{"formula": "Ti2Ni9Sb", "sg": "P4/mmm, tetragonal", "case": "substitutional Si impurity at the Sb site (SiSb), 1/4 substitution", "xc": "DFT (LDA)", "remark": "doubtful: it includes the strain energy of another functional's geometry", "substitution energy [eV]": -1.53}
{"formula": "Cd2Zn2S3Te", "sg": "P3m1", "case": "Se substituting for Te (next to 1 Cd and 3 Zn), 1 in 6", "xc": "vdW-DF", "remark": "doubtful: it includes the strain energy of another functional's geometry", "substitution energy [eV]": -0.75}
{"formula": "HfWSi", "sg": "Pnma, orthorhombic", "case": "substitutional Al impurity at the W site (AlW), 1/8 substitution", "xc": "DFT-HSE06", "substitution energy [eV]": 0.63}
{"formula": "Ti2Pt2Cu2InAl", "sg": "P-4m2, tetragonal", "case": "substitutional Nb impurity at the Ti site (NbTi) (14-fold site), 1/8 substitution", "xc": "MACE-MPA-0 (machine-learned potential)", "substitution energy [eV]": 0.83}